compound & space group & system & method & theoretical minimum direct band gap [eV] \\
\hline
Al2InN3 & P-3m1 & +1% biaxial strain in the (0001) plane & mBJ & 3.413 \\
calcite-type AlBO$_{3}$ & - & biaxially strained by +3% in the (0001) plane, cell otherwise fixed & HSE06@PBE & 7.612 \\